[HISS] V_As close to the interface of Al2O3 and As-terminated GaAs(001), 9.4 Å into the GaAs from interface 1, the upper As-terminated (001) face of GaAs against Al2O3, at a site bonded to 4 Ga (remark: one site in one model; the defect moves or rebonds away from this site; not converged with the cell's size; the same calculation in HSE06 missed its lab check): (-1/-3) charge transition level above the VBM of GaAs = 1.12 eV
[r2SCAN] interstitial hydrogen close to the interface between HfO2 and GaAs(110), 0.0 Å into the GaAs from interface 2, the lower (110) face of GaAs against HfO2, bonded to 1 H at charge +1, bonded to 1 Hf at charge -1 (remark: one site in one model; a metastable level in HSE06; the defect moves or rebonds away from this site; the same calculation in HSE06 missed its lab check): (0/-1) charge transition level above the VBM of GaAs = 0.32 eV
[HISS] P vacancy near the interface of coherently strained In0.5Ga0.5P on GaAs(001), 0.7 Å from interface 1 on the In0.5Ga0.5P side, at a site with 3 Ga and 1 In nearest neighbours (remark: one site in one model; not converged with the cell's size; the same calculation in HSE06 missed its lab check): (0/-1) charge transition level above the VBM of GaAs = 0.94 eV